Calculated properties

## reaction TaCl$_{5}$* + SiH$_{3}$* → TaCl$_{4}$* + SiH$_{3}$Cl* on the Si-terminated TaSi$_{2}$(10-12) surface
rev-vdW-DF2 results
remark: the barrier may be far too high, as the path may not begin at the reactant's lowest pose; further bonds break past the saddle
transition-state Ta–Cl bond length for the bond being broken: 2.61 Å
Cl-Si bond length in the transition state (forming bond): 2.57 Å
absolute value of the transition-state imaginary frequency, frozen slab: 162 cm⁻¹
net Bader charge of the adsorbate at the transition state: -0.93 e
zero-point energy correction to the forward activation energy: -0.02 eV